| crystal | symmetry | method | remark | E$_{mix}$ (ref. Sr$_{4}$PbSe$_{5}$ and Sr$_{4}$PbTe$_{5}$, both I4/m) [meV per atom] |
|---|---|---|---|---|
| Sr$_{4}$PbTe$_{3}$Se$_{2}$ | Cm | rev-vdW-DF2 | doubtful: it includes the strain energy of another functional's geometry | 17.57 |